First-principles data

| compound | space group | case | method | result |
|---|---|---|---|---|
| YZr2N3 | P-3m1 | - | DFT-r2SCAN | atomic volume 12.8 Å^3/atom |
| Fe4CoAl5 | P4/mmm | treated as non-magnetic | DFT-r2SCAN | volumetric mass density 6.08 g/cc; crystal binding energy relative to isolated atoms 4.30 eV atom⁻¹; N(E_F) 1.157 per eV per atom |
| Ta2Rh3Ge | P63/mmc | - | G₀W₀@r²SCAN | excited-electron lifetime at 2 eV from one-shot GW 6.0 fs; hot-electron inelastic mean free path at 2 eV calculated with G0W0 1.7 nm; hot-electron inelastic mean free path at 5 eV calculated with G0W0 0.7 nm; hot-hole lifetime at 2 eV (G0W0) 5.9 fs; G0W0 hole inelastic mean free path at 2 eV 1.7 nm |
| Fe7GaAl4 | Cm | - | DFT-r2SCAN | atomic volume 12.7 Å^3/atom |